MoO2Cl2 adsorbed at a hydroxylated β-Ga2O3(010) surface with 5.8 singly coordinated and 5.8 bridging OH per nm² (associative (non-dissociative) adsorption at 0.73 nm⁻²) was studied in ωB97M-V//r²SCAN+rVV10 (remark: not checked against measurements), where its adsorption energy, defined as E(adsorbate/surface) − E(surface) − E(free adsorbate) equals -1.71 eV.

octafluorocyclobutane adsorbed on bare C54-TiSi2(001) (associative (non-dissociative) adsorption at 0.64 nm⁻²) was studied in optB88-vdW (remark: not checked against measurements; the thin slab distorts; the surface is metastable, as it has a lower form; at best metastable, as a reacted form is lower in r2SCAN+rVV10), where its adsorption energy, defined as E(adsorbate/surface) − E(surface) − E(free adsorbate) equals -0.49 eV.

SF6 adsorbed on the clean, buckled-dimer Si(100)-p(2×2) surface (associative (non-dissociative) adsorption at 0.85 nm⁻²) was studied in ωB97M-V//r²SCAN+rVV10 (remark: the same calculation in r2SCAN+rVV10 missed its lab check; at best metastable, as a reacted form is lower in r2SCAN+rVV10), where its adsorption energy, defined as E(adsorbate/surface) − E(surface) − E(free adsorbate) equals -0.29 eV.

Within RPBE//rev-vdW-DF2, the CO2 adsorbate on Co(0001) (remark: the same calculation in rev-vdW-DF2 missed its lab check) is found to have an energy of adsorption (negative = exothermic) of 0.07 eV and a reaction energy to form it from the gases H2O, CH4 and H2 of 2.09 eV.

the Mo(CO)6 adsorbate on Mo(321) was studied in r²SCAN+rVV10//rev-vdW-DF2 (remark: the same calculation in rev-vdW-DF2 missed its lab check; some starts fell apart, so it may be short-lived), where its energy of adsorption (negative = exothermic) equals -5.97 eV and its formation energy relative to Mo(s), CH4(g), H2O(g) and H2(g) equals 7.20 eV.

Within r²SCAN+rVV10//rev-vdW-DF2, adsorbed Al(CH3CH(CH3)O)Cl2 on γ-TiAl(110) with Al termination (remark: the same calculation in rev-vdW-DF2 missed its lab check; the slab's lower magnetic state isn't used) is found to have an energy of adsorption (negative = exothermic) of -2.80 eV and an E_form (ref. Al(s), CH4(g), H2O(g), HCl(g), H2(g)) of -3.33 eV.

Within r²SCAN+rVV10, Hf(OtBu)4 adsorbed on hydroxylated α-Al2O3(0001), with 15.3 bridging OH per nm² (coverage 0.73 per nm², intact) (remark: not checked against measurements) is found to have an adsorption energy, defined as E(adsorbate/surface) − E(surface) − E(free adsorbate) of -1.12 eV.

Within ωB97M-V//r²SCAN+rVV10, clean GaN(10-10) with adsorbed CH4 (associative (non-dissociative) adsorption at 1.01 nm⁻²) (remark: not checked against measurements) is found to have an adsorption energy, defined as E(adsorbate/surface) − E(surface) − E(free adsorbate) of -0.30 eV.